Simulation summary

crystal  space group  system  method  remark  result
FeCl3  -  sheet  HSEsol  not the ground state  largest atomic spin magnetic moment 4.083 μB
chromium ruthenium phosphide CrRuP  Pnma  -  PBEsol  -  largest atomic spin magnetic moment 2.347 μB
gadolinium potassium selenide GdKSe<sub>2</sub>  R-3m  -  PBEsol+SOC  -  largest atomic spin magnetic moment 6.732 μB; largest single-atom μ<sub>orb</sub> (magnitude) 0.044 μB
sodium iron hydride Na<sub>2</sub>FeH<sub>4</sub>  I4/mmm  -  optB86b-vdW  doubtful  largest atomic spin magnetic moment 1.132 μB
FePdSe4  C2/m  spins parallel  r2SCAN+rVV10  -  largest atomic spin magnetic moment 2.573 μB
strontium nickel tantalum oxide Sr<sub>2</sub>NiTaO<sub>6</sub>  Fm-3m  -  HSE12  -  largest atomic spin magnetic moment 1.260 μB
rubidium nickel fluoride RbNiF<sub>3</sub>  Pm-3m  on the lattice of KNiF3  PBEsol  -  largest atomic spin magnetic moment 1.534 μB
magnesium zinc cobalt fluoride Mg<sub>2</sub>ZnCoF<sub>8</sub>  P-1  -  r2SCAN  -  largest atomic spin magnetic moment 2.767 μB
gadolinium indium chloride GdInCl<sub>6</sub>  C2/c  -  HSE06+D3(BJ)  -  largest atomic spin magnetic moment 6.854 μB
cesium rubidium iron fluoride Cs<sub>2</sub>RbFeF<sub>6</sub>  I4/m  spins alternating (110) planes  HSE06  -  largest atomic spin magnetic moment 4.346 μB
VSnTeS2Se  Cm  -  HSE03  -  largest atomic spin magnetic moment 1.571 μB
cesium erbium sulfide CsErS<sub>2</sub>  P6<sub>3</sub>/mmc  -  PBEsol  not the ground state  largest atomic spin magnetic moment 2.780 μB